HfB2O5 in P21/c, electrons by HSE06+SOC => S (600 K, doping 1e+18 cm⁻³) -709 μV/K, S (600 K, doping 1e+19 cm⁻³) -511 μV/K, S (600 K, doping 1e+20 cm⁻³) -316 μV/K, S (600 K, doping 1e+21 cm⁻³) -143 μV/K
hafnium tin fluoride HfSn2F8 in C2/m by r2SCAN+rVV10 and r2SCAN => strongest infrared line wavenumber 418 cm⁻¹, integrated molar absorption coefficient of the strongest IR band 969 km/mol, total IR intensity 4481 km/mol, maximum polar-mode LO frequency ω_LO 572 cm⁻¹
Ag6TaVS8 in P-4m2, holes by HSE06+SOC => S (300 K, doping 1e+18 cm⁻³) 552 μV/K, S (300 K, doping 1e+19 cm⁻³) 360 μV/K, S (300 K, doping 1e+20 cm⁻³) 198 μV/K, S (300 K, doping 1e+21 cm⁻³) 74 μV/K
calcium copper phosphide CaCuP in P6_3/mmc, electrons in the conduction band by r2SCAN+SOC (remark: The undoped crystal's own electrons and holes change the coefficient by 10 μV/K or more up to 10²⁰ per cm³ at 300 K, up to 10²¹ at 600 K and up to 10²¹ at 900 K, and the second set's often at heavier doping and lower temperature too. Those values, of which some even have their sign reversed, hang on the overlap, and on giving electrons and holes the same relaxation time. r2SCAN can close a real gap. HSE06 gives these bands a gap of 0.40 eV) => largest ratio of power factor to scattering time at 300 K 23 ×10¹⁰ W/(m K² s), largest ratio of power factor to scattering time at 600 K 55 ×10¹⁰ W/(m K² s), largest ratio of power factor to scattering time at 900 K 71 ×10¹⁰ W/(m K² s)